First-principles data

According to PBEsol, neutral silver on the platinum site (next to 5 Ag and 7 Pt) in Pt₇Ag₅ (#10) (periodic cell with 24 atoms) has a density of states within about 0.4 eV of the Fermi level of 0.781 states/eV per atom.
At the r2SCAN level, neutral gallium on the carbon site in Hf₃GaC₂ (#194) (periodic cell with 36 atoms) shows a mean outward shift of the defect site's first shell of neighbours of 0.208 Å and a largest shift of a host atom of 0.283 Å.
According to HSE06, Zn substituting for Co (6-fold site) in NiCo2O4 (Imma) (1 in 8) has a net spin moment of the cell of 15 μB and a largest spin moment on one atom of 2.560 μB.
At the rMS-RPBEl level, gallium on the nitrogen site in pyrite-type PtN₂ (1 out of 16) shows a calculated widest gap near the Fermi level of 0.326 eV and a calculated gap between filled and empty levels of 0.000 eV.
According to r2SCAN, gallium on the indium site in Hf₃Rh₂In₃ (#157) (1 out of 18) has a substitution energy of -0.12 eV.
At the r2SCAN+D3(BJ)-ATM level, Pd₂PtSn₂ (#36) shows an energy of formation of -0.51 eV/atom.
At the HSE06 level, K4Hf5O12 (P-3m1) shows a calculated widest gap near the Fermi level of 4.730 eV and a calculated gap between filled and empty levels of 4.730 eV.
According to PBEsol, a (101̄0)-oriented surface of Ba₃FeSb₂O₆ (#164) (5.0 Å thick) (remark: not the ground state) has a work function of 3.32 eV.